First-principles data

Fe₅CoB₆ (Amm2) (biaxial ε∥ = +3.6%, (100) plane) was studied in PBE, where its magnetization M equals 0.66 Bohr magnetons per atom.

RuCo₂PdSi₈ (P4/mmm) was studied in SCAN, where its near-Fermi-level density of states (DOS, window half-width ≈ 0.4 eV) equals 0.265 states/eV per atom.